compound  system  theory  remark  energy relative to AbA BaB stacking [meV per unit cell]
bilayer of H-WSTe (S-W-Te from the bottom) on H-WSTe (Te-W-S from the bottom) in AbA AcA stacking  atomic planes listed from the bottom, A/B/C for anions and a/b/c for cations  HSE06-D3(BJ) on r²SCAN+rVV10 geometries  not checked against measurements; sensitive to the layer spacing, which this method didn't relax  128.15